## Si$_{2}$H$_{6}$(ads) → SiH$_{3}$SiH$_{2}$(ads) + H(ads) on Si-terminated NbSi$_{2}$(10$\bar{1}$2), N(CH$_{3}$)$_{2}$-precovered at 3.9 nm⁻², 1.53 nm² cell
RPBE//rev-vdW-DF2 results
remark: the surface itself rearranges; the layer rearranges into a higher form than its reference, and a lower one may exist; an adsorbed state may be short-lived
reverse barrier height, E$_{b}$,rev, from products at infinite separation on the surface: 0.85 eV